First-principles data

PBEsol on r²SCAN+rVV10 geometries predicts that a freestanding (11-20)-oriented film of wurtzite GaN (P63mc, 10 cation layers thick) (after adsorption of 3 H2O per 29 Å² on each of the two surfaces) (remark: not checked against measurements) has a total energy minus the energies of bulk wurtzite (B4, P63mc) and isolated H2O at 0 K of -194.1 meV per cation. one-shot HSE06 on r²SCAN+rVV10 orbitals and geometries gives a freestanding (10-10)-oriented film of wurtzite AlN (P63mc, 6 cation layers thick) (2×1 supercell, 1 H2O adsorbed on each surface per 31 Å² cell) (remark: not checked against measurements) a total energy minus the energies of bulk wurtzite (B4, P63mc) and isolated H2O at 0 K of 78.1 meV per cation. r²SCAN+rVV10 predicts that a free-standing (11-20) film of 10 cation layers cut from wurtzite (P63mc) ZnO (with 2 H2O taken up on each face per 29 Å² cell) (remark: not checked against measurements) has a total energy minus the energies of bulk wurtzite (B4, P63mc) and isolated H2O at 0 K of -34.3 meV per cation.